Calculated properties

Task: estimate the harmonic transition-state theory on rev-vdW-DF2 result for the reaction Ru(dmpd)* + O* → Ru* + CH3C(CH2)CHC(CH2)(CH3)O* on Ru(10-15) (dmpd: 2,4-dimethylpentadienyl) (remark: this method missed its lab check on barriers; a much lower path may exist; an earlier saddle may be higher).
Answer: log10 of the forward rate coefficient in s⁻¹ per surface site at 200 °C, for unit coverages of the reactants -11.0, log10 of the forward rate coefficient in s⁻¹ per surface site at 300 °C, for unit coverages of the reactants -6.8, log10 of the forward rate coefficient in s⁻¹ per surface site at 400 °C, for unit coverages of the reactants -3.9 and log10 of the reverse rate coefficient in s⁻¹ per surface site at 300 °C, for unit coverages of the reacting species 7.4

Q: What does harmonic transition-state theory on optB88-vdW//rev-vdW-DF2 give for the conversion of adsorbed MoOCl4 and adsorbed boron into adsorbed MoOCl3 and adsorbed BCl on Mo(110) (remark: the same calculation in rev-vdW-DF2 missed its lab check on barriers; the barrier may be far too high, as the path may not begin at the reactant's lowest pose)?
A: The log10 of the forward rate coefficient in s⁻¹ per surface site at 200 °C, for unit coverages of the reactants is 5.3, the log10 of the forward rate coefficient in s⁻¹ per surface site at 300 °C, for unit coverages of the reactants is 6.6, the log10 of the forward rate coefficient in s⁻¹ per surface site at 400 °C, for unit coverages of the reactants is 7.6 and the log10 of the reverse rate coefficient in s⁻¹ per surface site at 300 °C, for unit coverages of the reacting species is 2.7.